orthorhombic Al2SnTi3 [Cmmm]
functional: r2SCAN meta-GGA
nearest neighbours (Al–Al): 2.76 Å
nearest neighbours (Ti–Ti): 2.82 Å
nearest neighbours (Ti–Sn): 2.90 Å

orthorhombic Hf4N2Pt [Cmcm]
functional: r2SCAN meta-GGA
mean Bader charge (Hf): 1.64 e
mean Bader charge (Pt): -2.53 e
mean Bader charge (N): -2.01 e